DFT results

According to DFT-r2SCAN, Cr3Mn (P4/mmm) has an absorptive part of the interband relative permittivity at 3 eV of 19 and an absorptive part of the interband relative permittivity at 5 eV of 11.

At the r²SCAN+rVV10 level, SrBi3 (Immm) shows an absorptive part of the interband relative permittivity at 3 eV of 13 and an absorptive part of the interband relative permittivity at 5 eV of 5.4.

At the DFT-r2SCAN level, Ti₆TaMo₂ (C2/m, no. 12) shows an absorptive part of the interband relative permittivity at 3 eV of 18 and an absorptive part of the interband relative permittivity at 5 eV of 10.

According to r²SCAN+rVV10, NiZrSnS₃ (Cmcm, no. 63) has an absorptive part of the interband relative permittivity at 3 eV of 11 and an absorptive part of the interband relative permittivity at 5 eV of 9.3.

At the DFT-r2SCAN level, Ag4TeS (Imma) shows an absorptive part of the interband relative permittivity at 0.5 eV of 5.7, an absorptive part of the interband relative permittivity at 0.75 eV of 5.4, an absorptive part of the interband relative permittivity at 1 eV of 6.1, an absorptive part of the interband relative permittivity at 1.25 eV of 9.8, an absorptive part of the interband relative permittivity at 1.5 eV of 12 and an absorptive part of the interband relative permittivity at 2 eV of 8.0.

According to DFT-r2SCAN, Zn₅Ga₂ (Ibam, no. 72) has an absorptive part of the interband relative permittivity at 0.5 eV of 159, an absorptive part of the interband relative permittivity at 0.75 eV of 126, an absorptive part of the interband relative permittivity at 1 eV of 89, an absorptive part of the interband relative permittivity at 1.25 eV of 69, an absorptive part of the interband relative permittivity at 1.5 eV of 50 and an absorptive part of the interband relative permittivity at 2 eV of 26.

According to DFT-r2SCAN, YMg₂Rh (Cmcm, no. 63) has an absorptive part of the interband relative permittivity at 0.5 eV of 73, an absorptive part of the interband relative permittivity at 0.75 eV of 49, an absorptive part of the interband relative permittivity at 1 eV of 29, an absorptive part of the interband relative permittivity at 1.25 eV of 23, an absorptive part of the interband relative permittivity at 1.5 eV of 20 and an absorptive part of the interband relative permittivity at 2 eV of 15.

According to DFT-r2SCAN, Y₂NbRh₅Zn₂ (P4/mbm, no. 127) has an absorptive part of the interband relative permittivity at 3 eV of 15 and an absorptive part of the interband relative permittivity at 5 eV of 9.7.